Computed values

With transition-state theory on PBEsol with r²SCAN+rVV10's prefactor, we obtain for one Co adatom on 0.25 ML C/Ru(0001) (remark: not checked against measurements; the added element's arrangement is assumed) a hopping rate per path in the easiest direction at 25 °C of 0.058 s⁻¹, a hopping rate per path in the easiest direction at 100 °C of 35 s⁻¹, a hopping rate per path in the easiest direction at 250 °C of 53000 s⁻¹ and a hopping rate per path in the easiest direction at 400 °C of 3.1e+06 s⁻¹.
Calculations on a lone molybdenum adatom on a pseudomorphic Ir monolayer film on Rh(111) with transition-state theory on PBEsol (remark: not checked against measurements; the added element's arrangement is assumed) yield a hopping rate per path in the easiest direction at 25 °C of 3500 s⁻¹, a hopping rate per path in the easiest direction at 100 °C of 230000 s⁻¹, a hopping rate per path in the easiest direction at 250 °C of 2.7e+07 s⁻¹ and a hopping rate per path in the easiest direction at 400 °C of 3.7e+08 s⁻¹.
Calculations on an isolated Ru adatom on Cu(111) with 25% Ag in the top layer with transition-state theory on PBEsol with r²SCAN+rVV10's prefactor (remark: not checked against measurements; the added element's arrangement is assumed) yield a hopping rate per path in the easiest direction at 25 °C of 560 s⁻¹, a hopping rate per path in the easiest direction at 100 °C of 50000 s⁻¹, a hopping rate per path in the easiest direction at 250 °C of 8.3e+06 s⁻¹ and a hopping rate per path in the easiest direction at 400 °C of 1.4e+08 s⁻¹.
With transition-state theory on PBEsol with r²SCAN+rVV10's prefactor, we obtain for a single Zr adatom on graphene (remark: the same calculation in r2SCAN+rVV10 missed its lab check on barriers) a hopping rate per path in the easiest direction at 25 °C of 79 s⁻¹, a hopping rate per path in the easiest direction at 100 °C of 14000 s⁻¹, a hopping rate per path in the easiest direction at 250 °C of 5e+06 s⁻¹ and a hopping rate per path in the easiest direction at 400 °C of 1.3e+08 s⁻¹.